{"compound": "antiperovskite Y3AlC", "method": "r²SCAN", "shear modulus (Hill average) [GPa]": 69.75, "Young's modulus (Hill average) [GPa]": 163.8, "elastic constant C11 [GPa]": 184.4, "elastic constant C12 [GPa]": 33.40, "elastic constant C44 [GPa]": 66.16, "Poisson's ratio (Hill average)": 0.174}
{"compound": "Li5InO4", "space_group": "C2/m, #12", "method": "MACE-MPA-0+D3(BJ) (machine-learned potential)", "shear modulus (Hill average) [GPa]": 38.09, "Young's modulus (Hill average) [GPa]": 99.67, "Poisson's ratio (Hill average)": 0.308, "longitudinal speed of sound in a polycrystal [km/s]": 6.428, "transverse speed of sound in a polycrystal [km/s]": 3.384, "elastic Debye temperature [K]": 511.9}
{"compound": "ordered HgS0.2Se0.8", "space_group": "I-4, #82", "method": "PET-OMat-S (machine-learned potential)", "shear modulus (Hill average) [GPa]": 14.78, "Young's modulus (Hill average) [GPa]": 39.74, "elastic constant C11 [GPa]": 58.41, "elastic constant C12 [GPa]": 31.95, "elastic constant C13 [GPa]": 37.03, "elastic constant C33 [GPa]": 53.02}
{"compound": "ScRhS", "space_group": "F-43m, #216", "method": "PBEsol", "shear modulus (Hill average) [GPa]": 36.33, "Young's modulus (Hill average) [GPa]": 100.0, "elastic constant C11 [GPa]": 169.5, "elastic constant C12 [GPa]": 118.0, "elastic constant C44 [GPa]": 45.78, "Poisson's ratio (Hill average)": 0.377}
{"compound": "W3MoC4", "space_group": "Amm2", "method": "PET-MAD-S 1.6 (machine-learned potential)", "shear modulus (Hill average) [GPa]": 221.5, "Young's modulus (Hill average) [GPa]": 539.2, "Poisson's ratio (Hill average)": 0.217, "longitudinal speed of sound in a polycrystal [km/s]": 6.678, "transverse speed of sound in a polycrystal [km/s]": 4.014, "elastic Debye temperature [K]": 603.6}
{"compound": "ordered CuGa2AsSe0.5S1.5", "space_group": "C2, #5", "method": "PBEsol", "shear modulus (Hill average) [GPa]": 36.90, "Young's modulus (Hill average) [GPa]": 95.39, "highest zone-centre vibration of the computed cell [cm⁻¹]": 335.9, "energy of mixing from CuGa2AsSe2 and CuGa2AsS2 in the I-4m2 structure [meV/atom]": 0.583, "Poisson's ratio (Hill average)": 0.293, "longitudinal speed of sound in a polycrystal [km/s]": 5.019}
{"compound": "VPtGa", "space_group": "F-43m, #216", "method": "PBEsol", "shear modulus (Hill average) [GPa]": 59.26, "Young's modulus (Hill average) [GPa]": 159.8, "elastic constant C11 [GPa]": 228.9, "elastic constant C12 [GPa]": 149.7, "elastic constant C44 [GPa]": 77.70}
{"compound": "Cs2MnCl4Br2", "space_group": "I4/mmm, #139", "method": "PET-OMat-S (machine-learned potential)", "shear modulus (Hill average) [GPa]": 4.45, "Young's modulus (Hill average) [GPa]": 11.44, "elastic constant C11 [GPa]": 17.26, "elastic constant C12 [GPa]": 5.43, "elastic constant C13 [GPa]": 5.89, "elastic constant C33 [GPa]": 11.66}